When PtFeNi6 [Cmmm, no. 65] is calculated with PBEsol, the E_form is -0.06 eV/atom. When SbRuO3 [R3c, no. 161] is calculated with WC (remark: doubtful: it includes the strain energy of another functional's geometry), the E_form is -1.01 eV/atom. When SnSi3O8 [Pmm2] is calculated with SevenNet-l3i5+D3(BJ) (machine-learned potential), the E_form is -2.34 eV/atom. When MnCo2Ni [Pmm2, no. 25] is calculated with PBE, the E_form is 0.05 eV/atom.